First-principles data

crystal  space group  system  functional  remark  result
cubic Fe7Co  Im-3m  -1% uniaxial strain parallel to [110]  GGA-PBE  -  V/N 11 A^3/atom
rhombohedral Ag6SiWO8  R3  -  PBEsol+U  doubtful  hole effective mass mh* harmonically averaged over directions 6.022 m0